Calculated properties

## C-doped Σ3 (112)[1-10] symmetric tilt grain boundary of fcc Ir, solute coverage of one atom per 0.72 nm²
PBEsol results
remark: the same calculation in r2SCAN missed its lab check
segregation energy from an interstitial site in bulk Ir (negative if bound) (most stable site): -1.12 eV